1. SrInSn (P6₃mc): PBEsol (remark: without LO-TO splitting) highest Γ-point phonon frequency 145 cm⁻¹